crystal & symmetry & functional & remark & harmonic mean of the directional hole effective masses [m_0] \\
\hline
B$_{8}$P$_{3}$N$_{5}$ & #8 & PBE+D3(BJ) & - & 0.332 \\
CsYHgS$_{3}$ & #63 & vdW-DF-cx & - & 0.612 \\
Li$_{8}$H$_{6}$O$_{6}$BrCl & #6 & r2SCAN+D3(BJ) & - & 3.496 \\
SnGeSeTe & #160 & MS2 & doubtful & 0.153 \\
ZrGeSi$_{4}$N$_{8}$ & #6 & PBE & - & 1.271 \\
ScAlO$_{3}$ (scandium aluminate) & #74 & optB86b-vdW & - & 1.295 \\
Lu6AlGaO12 & R-3 & PBE & - & 1.996 \\
Cs$_{2}$SnGeBr$_{3}$Cl$_{3}$ & #47 & PBE+D3 & - & 0.073 \\